Calculated properties

[r2SCAN] orthorhombic CuSrO2, Rb incorporated on the Sr sublattice (Rb_Sr), 12.5% Rb doping: density of states within about 0.4 eV of the Fermi level = 0.164 states/eV per atom
[PBEsol] Ga2InSb3 (space group C222_1, No. 20): lowest optical phonon at the zone centre (negative if imaginary) = 26.30 cm⁻¹
[r2SCAN] antiferrodistortive TiSrO3, W incorporated on the Sr sublattice (W_Sr), substituted fraction x = 1/8: net spin moment of the cell = 4 μB
[PBEsol] SrCuGe (space group I41md), (110) surface, 4.6 Å film: calculated band gap = 0.00 eV
[r2SCAN+rVV10] CdCrO6I (space group P312, No. 149), (11-20) surface plane, slab thickness = 10.2 Å (remark: not the ground state; doubtful: it includes the strain energy of another functional's geometry): surface energy = 0.94 J/m2
[LDA] Hg2Sn4SeS2Te3 (space group Pm, No. 6) (remark: doubtful: it includes the strain energy of another functional's geometry): formation energy = -0.26 eV/atom
[r2SCAN+D3(BJ)] Hf3TiTe8 (space group R-3m), sheet, 1 layer (remark: doubtful): density of states within about 0.2 eV of the Fermi level = 0.212 states/eV per atom
[r2SCAN+rVV10] In2Ni4Sr (space group I4/mcm, No. 140), (101) surface plane, slab thickness = 8.3 Å (remark: doubtful: it includes the strain energy of another functional's geometry): surface energy = 1.39 J/m2
[r2SCAN] CsCuBr3 (space group C2221), Ag substituting for Cu, 1 in 8: substitution energy = 0.07 eV
[HSE06] AlW2V3 (space group P4/mmm, No. 123), (110) surface plane, slab thickness = 8.8 Å (remark: doubtful: it includes the strain energy of another functional's geometry): surface energy = 2.87 J/m2
[HSE06] CuAl2-type FeGe2, Re incorporated on the Ge sublattice (Re_Ge), substituted fraction x = 1/16 (remark: doubtful: it includes the strain energy of another functional's geometry): substitution energy = 1.47 eV
[r2SCAN] Y2Cs2S3Te (space group P3m1, No. 156), neutral S vacancy (V_S) (site 1 of 3), 32 atoms/cell: net spin moment of the cell = 0.000 μB, largest spin moment on one atom = 0.000 μB
[MS1] ZnTi3N (space group Cmcm, No. 63), P incorporated on the N sublattice (P_N), substituted fraction x = 1/6: density of states within about 0.4 eV of the Fermi level = 0.649 states/eV per atom
[SOGGA] YScCu (space group I4mm) (remark: doubtful: it includes the strain energy of another functional's geometry): formation energy = -0.08 eV/atom
[PET-OMat-S (machine-learned potential)] NbTi2C2N (space group I4mm, No. 107): volume = 10.5 Å³/atom
[DD-PBE0] AlBNP (space group R3m, No. 160), neutral O interstitial defect (O_i), 64 atoms/cell: calculated widest gap near the Fermi level = 1.575 eV, calculated gap between filled and empty levels = 1.575 eV